Calculated properties

ZrSnO4 (Cmmm, No. 65) | r²SCAN with independent particles and HSE06's gap, at long wavelengths | long-wavelength birefringence in the independent-particle approximation: 0.116 | static refractive index in the independent-particle approximation: 1.99
Li2MgGeTe4 (I-42m, No. 121) | r²SCAN with independent particles and HSE06's gap, at long wavelengths | long-wavelength birefringence in the independent-particle approximation: 0.057 | static refractive index in the independent-particle approximation: 2.49
LaGaOS2 (Pbcm) | r²SCAN with independent particles and HSE06's gap, at long wavelengths | long-wavelength birefringence in the independent-particle approximation: 0.135 | static refractive index in the independent-particle approximation: 2.43
Na3Ga3Te2O12 garnet | an independent-particle absorption spectrum (r²SCAN, shifted to HSE06's gap) | long-wavelength birefringence in the independent-particle approximation: 0.000 | spread of the absorption onset energy E_onset between polarisations: 0.00 eV | static refractive index in the independent-particle approximation: 1.79 | IPA optical dielectric constant: 3.20 | optical absorption coefficient α at 589 nm: 0.00 per μm | optical birefringence at λ = 589 nm (provided ħω is below the direct bandgap): 0.000
SrGe(BO3)2 (R-3, No. 148) | r²SCAN with independent particles and HSE06's gap, at long wavelengths | long-wavelength birefringence in the independent-particle approximation: 0.063 | static refractive index in the independent-particle approximation: 1.71
ordered Mg0.75Hg0.25S (P-43m, No. 215) | r²SCAN with independent particles and HSE06's gap, at long wavelengths | long-wavelength birefringence in the independent-particle approximation: 0.000 | static refractive index in the independent-particle approximation: 2.14
InAlSe3 (P61) | r²SCAN+rVV10 with independent particles and HSE06's gap, at long wavelengths | long-wavelength birefringence in the independent-particle approximation: 0.019 | static refractive index in the independent-particle approximation: 2.52
chalcopyrite CuBSe2 | r²SCAN with independent particles and HSE06's gap, at long wavelengths | long-wavelength birefringence in the independent-particle approximation: 0.037 | static refractive index in the independent-particle approximation: 2.83